First-principles data

[r2SCAN] SmNi4Si (130) (space group Cmmm), without spin polarization: E_vac − EF = 4.16 eV
[r2SCAN] V2Mo4N7 (space group P63/mcm): heat of formation = -0.71 eV per atom
[r2SCAN] Sc3WRu4 (space group P4/mmm), (221) surface: E_vac − EF = 3.61 eV
[r2SCAN] Hf2Sb (001) (space group C2/m): surface energy σ = 0.95 J/m^2